## the second intermediate in the aqueous cleavage of the Si-O bond of Si(OH)2F-OSiH3 (a cluster model of SiO2) by NH2OH (by its O), 3 further explicit waters, etchant at 1 mol/L, associative path; at this point: adduct
ωB97M-V/SMD//B3LYP-D4 results
Si-O Wiberg bond order (bond to the leaving group): 0.39
intrinsic atomic orbital charge on the central Si: 1.91 e
intrinsic atomic orbital charge on the leaving O: -0.85 e

## bare cobalt(0001), reaction Ru(tmm)(CO)3 → C7H5O3Ru* + H* (by C-H scission; Ru(tmm)(CO)3 = tricarbonyl(trimethylenemethane)ruthenium) at a full inhibitor layer of aniline (bound by aniline → C6H6N* + ½ H2; 2.0 per nm²), 1.47 nm² cell
r2SCAN+rVV10 results
remark: the inhibitors move aside, over an unknown barrier
reacting C-H distance at the transition state: 1.65 Å
reacting H-Co distance at the transition state: 1.49 Å
reacting C-Co distance at the transition state: 1.94 Å

## reaction InH2I(g) + e⁻ → InHI(g) + H⁻(g)
r2SCAN-D4//ωB97X-D3(BJ) results
remark: not checked against measurements
thermochemical threshold energy at 0 K: 2.07 eV

## silicon (100) surface in the 2×1 reconstruction with one hydrogen atom at each end of every dimer, etch step (*Si)2(*SiH)SiH + H(g) → (*Si)(*SiH)SiH2 + *Si (H• breaking the Si-Si back bond; doped with P; P in place of a subsurface Si, two bonds from the site), 1.18 nm² cell
HSE06-D3(BJ)//r2SCAN+rVV10 results
remark: for very heavy doping, and the dopant's effect is uncertain by about 0.1 eV; its k-points omit Γ, so the gap may be too wide
calculated gap of the thin slab with its surface states (with the products adsorbed): 1.36 eV

## Cu3Au-type TiIr3
r2SCAN + SOC results
remark: not checked against measurements
product ρλ of resistivity and mean free path (constant mean free path): 8.63 ×10⁻¹⁶ Ω m²

## Si2N2O with an amorphous structure, reaction Si-N + HF → Si-F + H-N of one molecule with one Si-N bond, at one 1.73 Å bond picked for a low transition state, with the attacked Si bonded to 3 O and 1 N, and the leaving N to 3 Si at angles of 116° and 123° to the bond
r2SCAN+rVV10 results
remark: a learned potential made the glass; the highest of 2 saddles; the attacked bond doesn't fully break
calculated gap of the cell at Γ (at the transition state): 3.60 eV

## amorphous In-Ga-Zn oxide (In:Ga:Zn = 2:1:1), Zn atom (bonded to 3 O and 1 H; to 5 O without the defect; 1.88 Å from the defect) at an O vacancy holding two H (charge 0; as two H on metals; the missing O was bonded to 2 Ga and 1 Zn; nearest metals Ga at 1.9 Å, Zn at 1.9 Å, Ga at 2.2 Å, Ga at 2.8 Å and In at 3.6 Å)
r²SCAN results
remark: not checked against measurements; a learned potential made the glass; includes a lasting rearrangement of the glass; with the core hole its sign may differ
initial-state Zn 1s binding-energy shift (relative to its element's mean in the defect-free film): 0.53 eV
initial-state Zn 1s binding-energy shift (relative to the same atom without the defect): 0.25 eV

## β-Si3N4 (P63/m), C on Si's site, charge -3, spin 1/2, about C1 symmetry, nucleus: N with 1 C at 1.45 Å and 2 Si at 1.74 Å, 1.45 Å from the atom with the most spin
HSE06 results
remark: this charge is never the stable one
principal ¹⁴N hyperfine value (smallest in size): 5.01 MHz
principal ¹⁴N hyperfine value (middle in size): -5.93 MHz
principal ¹⁴N hyperfine value (largest in size): -6.80 MHz
core-polarization part of the isotropic ¹⁴N hyperfine coupling: -2.90 MHz